Crystal & Space group & Theory & Interband ε$_2$ at 0.5 eV & Interband ε$_2$ at 0.75 eV & Interband ε$_2$ at 1 eV & Interband ε$_2$ at 1.25 eV & Interband ε$_2$ at 1.5 eV & Interband ε$_2$ at 2 eV \\
\hline
intermetallic MnFe & Pmmn, #59 & r2SCAN & 12 & 22 & 34 & 33 & 42 & 24 \\